Simulation summary

Q: What does HSE06-D3(BJ) on r2SCAN+rVV10 geometries give for a bilayer of MoSiGeN4 (N-Si-N-Mo-N-Ge-N from the bottom) on MoSiGeN4 (N-Ge-N-Mo-N-Si-N from the bottom) midway between AbBcBbA BcCaCcB and AbBcBbA CaAbAaC stacking (sites lettered from the bottom, anions in capitals) (remark: not checked against measurements; sensitive to the layer spacing, which this method didn't relax)?
A: The energy relative to AbBcBbA BcCaCcB stacking is 19.02 meV per unit cell.